Computed values

DFT (r2SCAN) predicts that BaHf(BO3)2 (R-3, no. 148) has a magnetic moment of 0.00 μB/atom.
hybrid DFT (HSE06) predicts that MgPt3O6 (Cmmm, no. 65) has a magnetic moment of 0.00 μB/atom.
r2SCAN+rVV10 predicts that Bi4Te2O9Br2 (P4mm) has a magnetic moment of 0.00 μB/atom.
r2SCAN+rVV10 predicts that LiAlPo2 (P-4m2, no. 115) has a magnetic moment of 0.00 μB/atom.
DFT (r2SCAN) gives NdPaO4 (I4_1/amd, no. 141) (remark: 4f moments left out) a magnetic moment of 0.00 μB/atom.
DFT-PBE predicts that NaLi2 (Fd-3m, no. 227) has a magnetic moment of 0.00 μB/atom.
DFT (r2SCAN) gives Pd5GaAs (P4/mmm, no. 123) a magnetic moment of 0.00 μB/atom.
rev-vdW-DF2 predicts that 2H-WSeS (P6_3mc, no. 186) has a magnetic moment of 0.00 μB/atom.
DFT (r2SCAN) gives CsIn6Sn (R-3m) a magnetic moment of 0.00 μB/atom.
DFT (r2SCAN) predicts that YCd2In (P4/mmm, no. 123) has a magnetic moment of 0.00 μB/atom.
DFT (r2SCAN) gives SrMg2Pd2 (Pnma, no. 62) a magnetic moment of 0.00 μB/atom.
r2SCAN+rVV10 predicts that tetradymite (Bi2Te2S) (R-3m, no. 166) has a magnetic moment of 0.00 μB/atom.